free-standing (001)-oriented anatase TiO<sub>2</sub> film (I41/amd, 6 cation layers thick), 2×2 supercell, 3 HCl adsorbed on each surface per 57 Å² cell by r²SCAN+rVV10 (remark: not checked against measurements; sensitive to the arrangement of H) => magnitude of the vacuum potential step across the slab 0.04 eV, change in ionization potential relative to the bare film (from the bulk VBM, averaged over both surfaces) 1.22 eV
monoclinic (P21/c) ZrO2 with Sc on 6.25% of the cation sites and Ta on 6.25% of the cation sites, stress-free, one quasi-random Zr28Sc2Ta2O64 cell by r²SCAN+rVV10 => effective coordination number of O 3.4, average bond length of O 2.134 Å
bare Cu(111) slab, HfCl4 adsorbed on a full inhibitor layer of methanethiol (bound by MeSH → CH3S* + ½ H2; 6.1 per nm²), less one molecule per cell,, 1.48 nm² of surface per supercell by transition-state theory on r²SCAN+rVV10 (remark: not checked against measurements; the inhibitors move aside, over an unknown barrier; with estimated vibrations) => Arrhenius activation energy E<sub>a</sub>,des for desorption of the intact molecule, T = 250 °C 1.82 eV, log10(ν<sub>des</sub> / s⁻¹) for desorption of the intact molecule at 250 °C 16.8, common logarithm of k<sub>des</sub> in s⁻¹ for the molecularly adsorbed species leaving intact at 150 °C -4.8, common logarithm of k<sub>des</sub> in s⁻¹ for the molecularly adsorbed species leaving intact at 250 °C -0.7, common logarithm of k<sub>des</sub> in s⁻¹ for the molecularly adsorbed species leaving intact at 350 °C 2.1
t-ZrO<sub>2</sub> (101) slab in vacuum (P42/nmc, 5 cation layers), (a, b, c) = (3.6, 3.6, 5.2) Å for indexing, 2:1 F-for-O exchange on both faces, 4 O replaced per face per 45 Å² cell by r²SCAN on r²SCAN+rVV10 geometries (remark: not checked against measurements; it may have no barrier to the lower form; only metastable) => γ<sub>surf</sub> (mean of both faces, relative to the crystal and free HF and H2O at 0 K) -1.08 J m⁻², energy measured from bulk monoclinic (P21/c) and reservoirs of free HF and H<sub>2</sub>O at 0 K -226.5 meV per cation, reaction energy relative to the bare film per O replaced by 2 F, consuming HF and releasing H<sub>2</sub>O (negative if favorable) -1.645 eV, magnitude of the vacuum potential step across the slab 0.00 eV
L12 Al3Sc(111) / 7 atomic planes of Ti-terminated rock-salt TiN(111) / L12 Al3Sc(111) junction, stack read upward, surface meshes matched 1:4:1 by count, imposed strain up to 2.3%, close-packed rows and the two electrodes each aligned by r2SCAN (remark: this method missed its lab check; an idealized interface) => interfacial work of adhesion, TiN to upper Al<sub>3</sub>Sc 3.92 J m⁻²
amorphous InGaZnO4 of low density (4.75 g/cm³), Zn atom (bonded to 4 O; 3.83 Å from the defect) at interstitial H (charge -1; as H on metal; nearest metals Ga at 1.6 Å, In at 2.6 Å, Zn at 2.7 Å, In at 3.4 Å and Ga at 3.6 Å) by HSE06 on r²SCAN geometries (remark: such values missed their lab check; a learned potential made the glass; usually not the lowest form at this charge) => ⁶⁷Zn quadrupolar coupling constant C_Q 24.1 MHz
180° ferroelectric domain wall parallel to (010) in the polar orthorhombic (Pca2_1) phase of Hf<sub>0.5</sub>Zr<sub>0.5</sub>O<sub>2</sub>, with the tetragonal pattern kept and the polar layers in register, cations ordered in planes that alternate along b by LDA on r²SCAN+rVV10 geometries (remark: not checked against measurements) => E<sub>DW</sub> 394.4 mJ/m², barrier for rigid one-step wall motion, O staying in its cation tetrahedron 39.6 mJ/m²
the reaction SiCl2CH3* → CH3* + SiCl2* on Si-terminated hexagonal MoSi2(10-11) by optB88-vdW//rev-vdW-DF2 (remark: not checked against measurements) => reaction energy E<sub>rxn</sub>, non-interacting separate adsorbates -0.35 eV